crystal; space group; system; theory; remark; surface energy [J/m²]
FeSbAs; No. 31; (100) face, film 4.6 angstroms in thickness; SevenNet-l3i5 (machine-learned potential); -; 0.88
RuNiGe4; R-3m; (11-20) surface, 6.1 Å film; PET-OMAD-S (machine-learned potential); -; 1.09
PtPb; P63/mmc; (11-20) surface, 6.5 Å film; GGA-PBE; doubtful: it includes the strain energy of another functional's geometry; 0.80
TiIrSi2; P21/m; (001) surface, 6.0 Å film; LDA; doubtful: it includes the strain energy of another functional's geometry; 2.41
HfCdAs2O8; No. 119; (100) face, film 3.4 angstroms in thickness; MACE-MPA-0 (machine-learned potential); -; 0.51
Fe3Al; Fm-3m; (110) surface, 4.1 Å film; GGA-PBE; -; 2.10
Sn3STe2; P-3m1; (10-10) surface, 11.2 Å film; r²SCAN; doubtful: it includes the strain energy of another functional's geometry; 0.27
Cu4Zn; I4/m; (110) surface, 4.1 Å film; PET-OMat-S (machine-learned potential); -; 1.72
W2Mo intermetallic; No. 69; (010) face, film 6.8 angstroms in thickness; GGA-PBE; -; 3.17
C49 titanium disilicide; No. 63; (001) face, film 3.6 angstroms in thickness; PW91; doubtful: it includes the strain energy of another functional's geometry; 1.64
sodium tetrahydridoborate; No. 137; (001) face, film 8.7 angstroms in thickness; r²SCAN; doubtful: it includes the strain energy of another functional's geometry; 0.18
Fe3Ni2 intermetallic; No. 71; (001) face, film 19.7 angstroms in thickness; GGA-PBEsol; -; 2.54
Ca2NI; No. 166; (11-20) face, film 3.8 angstroms in thickness; GGA-PBEsol; -; 0.44
Pb5Se3Te2; No. 12; (100) face, film 19.4 angstroms in thickness; GGA-PBE; -; 0.33
HfZrCO; R3m; (11-20) surface, 4.9 Å film; MACE-MPA-0 (machine-learned potential); -; 2.27
ZnSb2 (zinc antimonide); No. 205; (001) face, film 6.6 angstroms in thickness; optB88-vdW; doubtful: it includes the strain energy of another functional's geometry; 0.30
hexagonal gallium mononitride; -; (10-10) face, film 5.6 angstroms in thickness; optB88-vdW; doubtful: it includes the strain energy of another functional's geometry; 1.72
Mg2ZnO3 (magnesium zinc oxide); No. 12; (010) face, film 13.6 angstroms in thickness; PBE+D3(BJ); doubtful: it includes the strain energy of another functional's geometry; 2.31
cubic cadmium difluoride; -; (111) face, film 19.0 angstroms in thickness; GGA-PBEsol; doubtful: it includes the strain energy of another functional's geometry; 0.44
rock-salt magnesium selenide; -; (110) face, film 5.8 angstroms in thickness; GGA-PBEsol; doubtful: it includes the strain energy of another functional's geometry; 1.07
Ni3Sn; P63/mmc; (0001) surface, 8.5 Å film; SevenNet-l3i5 (machine-learned potential); -; 1.30
HInO2; Pmn21; (100) surface, 6.6 Å film; AM05; doubtful: it includes the strain energy of another functional's geometry; 1.16
ZrGaH3; Cmcm; (001) surface, 5.5 Å film; GGA-PBEsol; doubtful: the reference from which the result counts may be unsound; 0.81
MgZn3O4 (magnesium zinc oxide); No. 38; (010) face, film 11.9 angstroms in thickness; LDA; doubtful: it includes the strain energy of another functional's geometry; 2.95
AlCu2InO4 (aluminum copper indium oxide); No. 164; (11-20) face, film 6.2 angstroms in thickness; r²SCAN; -; 0.84
Ga2AuBi3 intermetallic; No. 191; (11-20) face, film 8.2 angstroms in thickness; GGA-PBE; doubtful: it includes the strain energy of another functional's geometry; 0.24
orthorhombic dicadmium stannate; -; (010) face, film 14.9 angstroms in thickness; LDA; -; 1.34
Pb3STe2; No. 139; (100) face, film 4.5 angstroms in thickness; r²SCAN; doubtful: it includes the strain energy of another functional's geometry; 0.17
chalcopyrite CuAlS2; I-42d; (110) surface, 9.4 Å film; PBE+D3; doubtful: it includes the strain energy of another functional's geometry; 0.78
lanthanum yttriate; No. 156; (11-20) face, film 5.7 angstroms in thickness; GGA-PBEsol; -; 1.28
orthorhombic PtSi; Pnma; (100) surface, 8.5 Å film; GGA-PBE; -; 1.46
Ta2Nb3CN4; I4/mmm; (110) surface, 8.8 Å film; PET-OMat-S (machine-learned potential); -; 1.06